Relaxed structures from a DFT study of the reaction (Cp)* → cyclo[CCHCHCHCH]* + H* on Co/Si-terminated CoSi(100) precovered with 15.4 Si per nm²

They can include metastable forms and reference structures, such as a clean host or a free molecule. Learned potentials proposed many of the starting structures, and made any amorphous part.

A slab (Co48Si66), relaxed in rev-vdW-DF2 with the first 48 atoms held:
114
Lattice="12.4992 0 0 -3.1248 9.3744 0 0 0 27.5" pbc="T T F"
Co 0 2.219 6
Co 6.25 2.219 6
Co 3.125 5.344 6
Co 9.374 5.344 6
Co 0 8.469 6
Co 6.25 8.469 6
Si 0.983 0 6.055
Si 7.232 0 6.055
Si 4.107 3.125 6.055
Si 10.357 3.125 6.055
Si 0.983 6.25 6.055
Si 7.232 6.25 6.055
Si 4.687 0.58 6.874
Si 10.937 0.58 6.874
Co 2.468 1.562 6.929
Co 8.718 1.562 6.929
Si 1.562 3.704 6.874
Si 7.812 3.704 6.874
Co -0.657 4.687 6.929
Co 5.593 4.687 6.929
Si -1.562 6.829 6.874
Si 4.687 6.829 6.874
Co 2.468 7.812 6.929
Co 8.718 7.812 6.929
Co 4.687 2.468 8.21
Co 10.937 2.468 8.21
Co 1.562 5.593 8.21
Co 7.812 5.593 8.21
Co -1.562 8.718 8.21
Co 4.687 8.718 8.21
Si 0.58 1.562 8.264
Si 6.829 1.562 8.264
Si 3.704 4.687 8.264
Si 9.954 4.687 8.264
Si 0.58 7.812 8.264
Si 6.829 7.812 8.264
Co 5.344 0 9.138
Co 11.594 0 9.138
Si 3.125 0.983 9.084
Si 9.374 0.983 9.084
Co 2.219 3.125 9.138
Co 8.469 3.125 9.138
Si 0 4.107 9.084
Si 6.25 4.107 9.084
Co -0.906 6.25 9.138
Co 5.344 6.25 9.138
Si 3.125 7.232 9.084
Si 9.374 7.232 9.084
Co -0.002 2.213 10.437
Co 6.248 2.211 10.427
Co 3.124 5.333 10.434
Co 9.369 5.332 10.439
Co -0.006 8.458 10.427
Co 6.268 8.467 10.417
Si 0.983 0.006 10.488
Si 7.243 0.015 10.451
Si 4.112 3.124 10.474
Si 10.362 3.123 10.508
Si 0.978 6.247 10.476
Si 7.243 6.25 10.494
Si 4.689 0.563 11.278
Si 10.948 0.603 11.311
Co 2.474 1.554 11.347
Co 8.737 1.569 11.336
Si 1.58 3.687 11.292
Si 7.809 3.714 11.289
Co 5.616 4.695 11.344
Si -1.57 6.829 11.283
Si 4.703 6.818 11.271
Co 2.454 7.817 11.328
Co 8.725 7.832 11.347
Co -0.651 4.688 11.354
Co 4.711 2.417 12.63
Co 4.742 8.696 12.575
Si 6.825 1.533 12.712
Co 10.969 2.457 12.743
Si 3.731 4.649 12.707
Co 1.583 5.55 12.668
Co 7.816 5.593 12.72
Si 6.856 7.842 12.713
Co -1.538 8.707 12.662
Si 0.604 1.563 12.762
Si 9.946 4.633 12.803
Si 0.58 7.769 12.763
Si 0.054 4.045 13.448
Si 3.135 7.121 13.381
Si 3.179 0.869 13.465
Si 9.337 0.929 13.494
Co 8.374 3.063 13.545
Si 6.251 4.016 13.504
Co -0.98 6.201 13.521
Si 9.374 7.165 13.465
Co 2.279 3.044 13.59
Co 5.301 6.255 13.609
Co 2.235 9.264 13.622
Co 8.431 9.37 13.672
Si 4.437 8.815 14.795
Si 4.524 2.829 14.963
Si 7.223 6.422 15.014
Si -2.025 9.306 14.953
Si 1.919 5.674 15.078
Si 11.395 3.059 15.307
Si 8.429 4.466 15.321
Si 4.204 5.17 15.371
Si -0.702 7.378 15.456
Si 10.67 5.284 15.562
Si 1.625 8.114 15.591
Si 10.479 0.901 15.68
Si 8.229 1.966 15.657
Si 1.147 3.524 15.67
Si 5.865 0.924 15.761
Si 2.513 1.691 15.822
Si 8.542 8.245 15.976
Si 5.285 7.079 16.236
